Within SevenNet-l3i5 (machine-learned potential), Fe (Fm-3m) is found to have a K_0 of 123 GPa. As measured, Fe (cubic) has a bulk modulus of 166.93 GPa (298 K).